Computed values

Compound, Case, Functional, Remark, Result
monoclinic Hf0.5Zr0.5O2 (P21/c) alloyed with Sn at 18.8% of the metal sites, "unstressed, disorder represented by a single Hf13Zr13Sn6O64 quasirandom cell", r2SCAN+rVV10, -, effective CN of Sn 6.1; mean bond length around Sn 2.093 Å; effective CN of Hf 6.6; mean bond length around Hf 2.123 Å; effective CN of Zr 6.6; mean bond length around Zr 2.135 Å
amorphous HfO2 with 6.7×10¹⁴ OH/cm², "reaction O-H* + Hf(OtBu)4 → O-Hf(OtBu)3* + tBuOH (Hf(OtBu)4 = tetrakis(tert-butoxo)hafnium) at a full inhibitor layer of acetic acid (bound by AcOH + OH* → C2H3O2* + H2O; 6.7 per nm²), less one molecule per cell,, 1.19 nm² supercell", rev-vdW-DF2//r2SCAN+rVV10, "not checked against measurements; a higher saddle may lie on the way; a surface atom is drawn up, over an unknown barrier; an unconfirmed saddle; one patch of a glass that a learned potential made", "energy of the transition state with respect to the separated reactants 0.40 eV; ΔE_TS, inhibited minus uninhibited surface, each at its best site 1.91 eV"
"Cu–Cl bond cleavage in adsorbed CuCl on Cu(111), leaving Cu* and Cl*", -, harmonic transition-state theory on RPBE//rev-vdW-DF2, it probably has a faster way to split, "log10 k_fwd (s⁻¹) at 200 °C 9.8; log10 k_fwd (s⁻¹) at 300 °C 10.3; log10 k_fwd (s⁻¹) at 400 °C 10.6; log10 of the reverse rate coefficient in s⁻¹ per surface site at 300 °C, for unit coverages of the reacting species 11.5; log10 of the reactive sticking coefficient at 300 °C 0.0"
amorphous In-Ga-Zn oxide (In:Ga:Zn = 1:3:2), "O atom (bonded to 2 Ga and 1 Zn; 3.13 Å from the defect) at an O vacancy holding one H (charge -1; as H on metal; the missing O was bonded to 2 In and 1 Ga; nearest metals Ga at 1.8 Å, In at 1.8 Å, In at 2.0 Å, Ga at 3.2 Å and Ga at 3.2 Å)", r2SCAN, "such values missed their lab check; a learned potential made the glass; it may ionize in a larger cell; metals trap two of the electrons, and in HSE06 such forms are almost never as stable as charge +1", C_Q(¹⁷O) 4.82 MHz; EFG tensor asymmetry 0.38